Simulation summary

orthorhombic AsGa3In2P4 (Imm2) / r²SCAN / average volume per atom: 22.8 Å3/atom
triclinic GeSc5Te5 (P-1) / LDA / near-Fermi-level density of states (DOS, window half-width ≈ 0.4 eV): 0.320 states/eV per atom
rhombohedral BiFeO3 (R3c), Zn substituting for Bi, 1 in 6 / PBEsol (remark: doubtful: the cell isn't fully relaxed) / theoretical maximum bandgap in the neighbourhood of the Fermi energy: 0.272 eV / theoretical HOMO-LUMO gap: 0.000 eV
Mg4Zn3O7 (Imm2), N substituting for O (site 4 of 7), 7.14% N / vdW-DF2 / net spin magnetisation per cell: 0.999 Bohr magnetons / maximum site-projected spin moment: 0.322 Bohr magnetons
Zr3Si3N8 (R3), C substituting for N (next to 3 Zr), 1 in 16 / r²SCAN / net spin magnetisation per cell: 0.999 Bohr magnetons / maximum site-projected spin moment: 0.205 Bohr magnetons
orthorhombic CGeY3 (Cmcm), (100)-oriented surface, 3.7 Å thick layer / r²SCAN+SOC (remark: doubtful: the cells may differ in a second way, such as a distortion that only some of them made, so their differences needn't come from the stated change) / E_vac − EF: 2.66 eV
tetragonal PdTa (P4/nmm), W_Ta, 1-in-16 replacement / PET-OMat-S (machine-learned potential) / ΔE_sub: 0.98 eV
monoclinic HfSe3TeZr (C2/m) / PBEsol / theoretical HOMO-LUMO gap: 0.033 eV
triclinic Ag3Cu3P2S8 (P1), Pb_Ag (site 3 of 3), 1-in-6 replacement / r²SCAN / net spin magnetisation per cell: 1 Bohr magnetons / maximum site-projected spin moment: 0.206 Bohr magnetons
kawazulite (Bi2SeTe2) / r²SCAN0 / theoretical maximum bandgap in the neighbourhood of the Fermi energy: 1.571 eV / theoretical HOMO-LUMO gap: 1.571 eV; vs measured: band gap = 0.3 eV (n-type)
monoclinic GeN2OSi (Cc) / PBEsol / theoretical band gap: 3.72 eV
tetragonal AgAu3Ti4Zn8 (I4/mmm) / MACE-MPA-0 (machine-learned potential) / compression modulus: 113 GPa